| Compound | Symmetry | Theory | Formation energy [eV/atom] |
|---|---|---|---|
| Ga₄CuPdSr₂ | Amm2 | r2SCAN | -0.54 |
| BiK₂SbS₄ | P2/m | r²SCAN+rVV10 | -0.88 |